DFT results

According to TASK, H_i near the HfO2/GaAs(110) interface (0.2 Å into the GaAs from interface 2, the lower (110) face of GaAs against HfO2, bonded to 1 O at charge +1, bonded to 2 Hf at charge -1) (remark: one site in one model; one charge is only metastable; its depth differs with its charge; the same calculation in HSE06 missed its lab check) has a transition level above valence band of GaAs (0/-1) of -0.34 eV.
At the harmonic transition-state theory on RPBE//rev-vdW-DF2 level, the elementary step Ir(acac)(CO)2* → Ir(CH3C(O)CC(CH3)O)(CO)2* + H* on NH-precovered Ir(211) (7.7 NH/nm²) (1.82 nm² cell, acac: acetylacetonate) (remark: the barrier may be far too high, as the path may not begin at the reactant's lowest pose; may be too fast, as any rise to the separated fragments isn't counted) shows a log10 of the reaction probability per collision from the gas (300 °C, if the layer doesn't block it) of -18.8.
At the r2SCAN+rVV10 level, a vanadium substitutional on cadmium in ordered Mg0.75Cd0.25Te in #215 (alloy with an ordered atomic arrangement) shows a Bader charge of the V atom (defect charge +1) of 1.26 e and a Bader charge of the V atom (defect charge 0) of 1.13 e.
At the r2SCAN with HSE06 band edges level, a cerium substitutional on aluminum in ordered Ga0.75Al0.25P in #215 (alloy with an ordered atomic arrangement) (remark: less sure for a partly filled d or f shell; not checked against measurements) shows a transition level above valence band (+1/0) of 0.56 eV and a transition level below conduction band (+1/0) of 1.73 eV.